At the r²SCAN+rVV10 level, SrTeSe3 (Pnma) shows a m_h* (∥ b) of 0.23 m₀, a hole effective mass along the a axis of 0.48 m₀ and a m*_h,∥c of 1.1 m₀.

At the r²SCAN+rVV10 level, La6As5S (C2/m) shows a single-crystal elastic constant C46 of 20.0 GPa.